With DFT (LDA), we obtain for the monoclinic Co1 Mn1 Ni2 Pt2(001) surface (space group #10) (12.7 Å thick) an E_vac − EF of 5.20 eV. Calculations on the tetragonal La5 N1 S4(110) surface (space group #139) (11.5 Å thick) with DFT (PBEsol) yield an E_vac − EF of 2.12 eV. Calculations on the orthorhombic Ni2 Si2 Y3(010) surface (space group #71) (8.1 Å thick) with DFT (LDA) yield an E_vac − EF of 3.42 eV. Calculations on the tetragonal Mo3 Nb1 Ta2(110) surface (space group #123) (9.0 Å thick) with TASK yield an E_vac − EF of 4.24 eV.